Computed values

* Na3ScCl6 (space group P63/mcm): hybrid DFT (HSE06) calculated smallest direct gap 4.91 eV
* RbNbTe2 (rubidium niobium telluride) (space group P6_3/mmc, hexagonal): DFT (r2SCAN) enthalpy of formation -0.76 eV atom⁻¹
* TiTa2WP4 (titanium tantalum tungsten phosphide) (space group Pmm2, orthorhombic): DFT (r2SCAN) bulk modulus 204 GPa
* wurtzite-derived Zn2PN3: DFT (r2SCAN) enthalpy of formation -0.54 eV atom⁻¹
* GeV2O6 (space group P-1): r²SCAN+U atomic volume 10.3 Å³/atom
* NaCu4O5 (sodium copper oxide) (space group I4/m, tetragonal): DFT (PBEsol) enthalpy of formation -0.66 eV atom⁻¹
* W4AsN71 (space group P1, triclinic): HSE06+D3 atomic volume 15.2 Å³/atom
* Ca7La4Ge6 (calcium lanthanum germanide) (space group C2/m, monoclinic): DFT (r2SCAN) bulk modulus 45 GPa
* Cs2Rb3Ti8O18 (cesium rubidium titanium oxide) (space group Pm, monoclinic): DFT (r2SCAN) (remark: the magnetic order is undecided) max. atomic moment 0.19 Bohr magnetons, saturation magnetization 0.03 T, magnitude of the spin polarization at the Fermi level 87 %, energy by which FM order is favored over the best competing order -1 meV per magnetic atom
* CsBaSr2Ge4 (cesium barium strontium germanide) (space group Cmm2, orthorhombic): DFT (r2SCAN) (remark: the magnetic order is undecided) max. atomic moment 0.03 Bohr magnetons, saturation magnetization 0.01 T, magnitude of the spin polarization at the Fermi level 6 %
* metallic silver (Ag) (space group Immm, orthorhombic): r²SCAN+rVV10 enthalpy of formation 0.06 eV atom⁻¹
* CsCl-type MgPd (space group Pm-3m), (110) surface: DFT (r2SCAN) surface formation energy 1.19 J m⁻²